{"formula": "gas-phase oxidative addition Ir(EtCp) + CH4 → IrH(EtCp)(CH3)", "xc": "PW6B95-D3(BJ)//ωB97X-D3(BJ)", "remark": "the same calculation in ωB97M-V missed its lab check on transition metals' reaction enthalpies; strong spin-orbit coupling is left out", "heat of reaction ΔH at 298 K [kJ mol⁻¹]": -209.4}
{"formula": "gas-phase reaction Si(CH3)3(NHSi(CH3)3) + Si(OH)(OSiH3)3 → Si(OH)(CH3)3 + Si(CH3)3(NHSi(OSiH3)3)", "case": "second reactant: a molecular model of a lone silanol; surface modeled: silica", "xc": "r2SCAN-D4//ωB97X-D3(BJ)", "remark": "not checked against measurements", "heat of reaction ΔH at 298 K [kJ mol⁻¹]": -9.8}